Calculated properties

According to r2SCAN+rVV10, orthorhombic Ac3Bi2Te (Immm) has a D(E_F) of 0.33 per eV per atom.
At the r2SCAN+rVV10 level, tetragonal Ba2RuPtP (P4/nmm) shows a λ at the reflectance dip of 650 nm and a reflectance at the local minimum of the reflection spectrum of 31 %.
At the r2SCAN+rVV10 level, LiBaInSb2 (I-4m2) shows a ⟨q_Bader⟩(Li) of 0.87 e, a ⟨q_Bader⟩(Ba) of 1.36 e, a ⟨q_Bader⟩(In) of 0.28 e and a ⟨q_Bader⟩(Sb) of -1.25 e.
According to r2SCAN, tetragonal Ag2InGaS4 (I-4) has a second-order elastic constant C11 of 79.6 GPa, a second-order elastic constant C12 of 56.5 GPa, a second-order elastic constant C13 of 56.0 GPa, a second-order elastic constant C33 of 73.8 GPa, a second-order elastic constant C44 of 22.2 GPa and a second-order elastic constant C66 of 27.4 GPa.